Calculations on the (112) surface of Pt4Si (space group P4/nmm) with r²SCAN yield a surface energy of 1.72 J/m².
With r²SCAN, we obtain for the (210) surface plane of cubic CaPtSi (space group P213, no. 198) a surface energy of 1.26 J/m².